Q: What does HSE12s give for the (010) surface of Zr3Ti2N5 (space group Immm) (6.7 Å film) (remark: doubtful: it includes the strain energy of another functional's geometry)?
A: The specific surface energy is 1.45 J/m^2.

Task: estimate the MACE-MPA-0 (machine-learned potential) result for the (010) surface of Au3Sb2 (space group Pbam) (16.8 Å film).
Answer: specific surface energy 0.27 J/m^2

Q: What does r2SCAN+D3(BJ)-ATM give for a (11-20)-oriented O6Rh2Sr surface (space group #162) (slab thickness = 10.4 Å) (remark: doubtful: it includes the strain energy of another functional's geometry)?
A: The specific surface energy is 1.13 J/m^2.

Task: estimate the DFT-r2SCAN result for the (001) surface of TiNb2Si6 (space group C222) (19.7 Å film).
Answer: specific surface energy 2.37 J/m^2

Task: estimate the DFT-r2SCAN result for a (0 1 0)-oriented Cu2S4Tl2Zr surface (space group #12) (slab thickness = 5.6 Å).
Answer: specific surface energy 0.47 J/m^2

Q: What does DFT-HSE06 give for a (1 0 0)-oriented CaCo2P2 surface (space group #129) (slab thickness = 15.4 Å) (remark: doubtful: it includes the strain energy of another functional's geometry)?
A: The specific surface energy is 1.14 J/m^2.

Task: estimate the MS-B86bl result for a (1 1 0)-oriented ordered Cd0.5Zn0.5S surface (space group #31) (slab thickness = 13.7 Å) (remark: doubtful: it includes the strain energy of another functional's geometry).
Answer: specific surface energy 0.25 J/m^2

Task: estimate the rev-vdW-DF2 result for a (0 0 1)-oriented Au2CuSn4 surface (space group #12) (slab thickness = 5.9 Å) (remark: doubtful: it includes the strain energy of another functional's geometry).
Answer: specific surface energy 0.56 J/m^2